With r²SCAN+rVV10, we obtain for NbAgSe3 (space group Cmcm) (anion: Se) a hydrolysis reaction energy ΔE for H2Se generation of -0.11 eV per H₂O.